Calculated properties

At the DFT (PBEsol) level, As substituting for Si in WTi2C2Si [P63/mmc] (1 in 8) shows a substitution energy E_sub of -0.14 eV. According to DFT (PBEsol), CoNiCu6 [P3m1, #156] has a density of states N(E) averaged over approximately EF ± 0.2 eV of 0.624 states/eV per atom, a spin polarisation near the Fermi level of -26.68 %, a G_Hill of 65.79 GPa, a VRH Young's modulus of 176.2 GPa, an elastic tensor component C11 of 287.9 GPa and an elastic tensor component C12 of 161.8 GPa. At the vdW-DF-C09 level, Ir3PtGe4 [Pm, #6] shows a density of states N(E) averaged over approximately EF ± 0.4 eV of 0.370 states/eV per atom. According to PET-MAD-S 1.6 (machine-learned potential), ordered Ba0.5Sr0.5F [R-3m, #166] has an elastic tensor component C44 of 18.14 GPa, a Poisson's ratio (Voigt–Reuss–Hill average) of 0.267, an aggregate compressional wave velocity VP of 4.008 km/s, a transverse sound velocity vt of the polycrystalline aggregate of 2.260 km/s and an elastic-constant Debye temperature TD of 245.3 K. According to SOGGA, Fe3Pd5 [Cmmm] has a density of states N(E) averaged over approximately EF ± 0.4 eV of 0.900 states/eV per atom, a spin polarisation near the Fermi level of -61.04 % and a max. atomic spin moment ms of 3.135 μB. According to DFT (r2SCAN), Ti2Pd2AlSb [I-42d, #122] (remark: doubtful) has an electron band mass of 0.94 m_e. At the TASK level, the (11-20) face of CoCu [R-3m, #166] (slab thickness = 7.4 Å) shows a density of states N(E) averaged over approximately EF ± 0.2 eV of 0.591 states/eV per atom, a spin polarisation near the Fermi level of -47.25 % and a max. atomic spin moment ms of 2.082 μB. According to hybrid DFT (HSE06), Ta2AuAl [I4/mmm, #139] has a density of states N(E) averaged over approximately EF ± 0.2 eV of 0.377 states/eV per atom and a ⟨vF⟩ of 6.641 10⁵ m/s. According to HSEsol, the (110) surface of BaScAuTe3 [Cmcm] (4.2 Å film) (remark: doubtful: the cells may differ in a second way, such as a distortion that only some of them made, so their differences needn't come from the stated change) has a calculated band gap of 1.25 eV. According to HSE12s, a nanosheet of ZrTeS4 has a CBM depth below vacuum of 4.71 eV. At the hybrid DFT (HSE06) level, the (010) face of TaMoSi [Ima2, #46] (slab thickness = 9.0 Å) shows a density of states N(E) averaged over approximately EF ± 0.2 eV of 0.709 states/eV per atom. At the HSE12s+SOC level, the (100) face of PtAg3 [I4/mmm, #139] (slab thickness = 6.1 Å) shows a density of states N(E) averaged over approximately EF ± 0.2 eV of 0.268 states/eV per atom. At the PET-OMat-S (machine-learned potential) level, CoB [Pnma, #62] shows an enthalpy of formation of -0.38 eV per atom. According to DFT (LDA), Mg2Hg2Pb3GeAs8 [C2] (remark: doubtful: it includes the strain energy of another functional's geometry) has an enthalpy of formation of -0.02 eV per atom. At the PBEsol+SOC level, SrPd4Si [Pmma, #51] shows a density of states N(E) averaged over approximately EF ± 0.4 eV of 0.345 states/eV per atom. According to PET-OMat-S (machine-learned potential), Co2Cu2In2BiSb [Pm, #6] has a transverse sound velocity vt of the polycrystalline aggregate of 1.837 km/s and an elastic-constant Debye temperature TD of 235.5 K. According to DFT (r2SCAN), a neutral B_{i} center in Co9B2Ge4 [I-42m, #121] (30 atoms/cell) has a displacement d_max of the most displaced host atom of 1.096 Å. According to hybrid DFT (HSE06), the (101) face of Ru2CoAl3 [P4/mmm, #123] (slab thickness = 13.9 Å) (remark: doubtful: it includes the strain energy of another functional's geometry) has a surface energy σ of 2.77 J/m². According to hybrid DFT (HSE06), Zr6IrSb2 [P-62m, #189] has an enthalpy of formation of -0.83 eV per atom. At the hybrid DFT (HSE06) level, a Pb_{Na} center in NaTlO2 [P6_3/mmc, #194] (1 out of 8) (remark: doubtful) shows a substitution energy E_sub of 2.11 eV. According to DFT (r2SCAN), Sr substituting for Y in Y2HfP3 [P-3m1] (1 in 8) has a density of states N(E) averaged over approximately EF ± 0.4 eV of 0.213 states/eV per atom. According to DFT (r2SCAN), a N_{C} center (next to 6 Ti) in Ta2Ti3C5 [R-3m, #166] (1 out of 20) has a unit cell dimension a of 3.103 Å, a unit-cell edge length c of 37.87 Å, a mean dopant–neighbour distance over the 6 closest atoms of 2.176 Å and a per-atom volume change ΔV/V0 of -0.347 %. According to DFT (r2SCAN), the (111) face of Rb2PoBr6 [Fm-3m, #225] (slab thickness = 18.7 Å) has an IP of 6.68 eV. At the DFT (PBEsol) level, Ir2Al8Ge [C2/m, #12] shows a compression modulus of 133 GPa.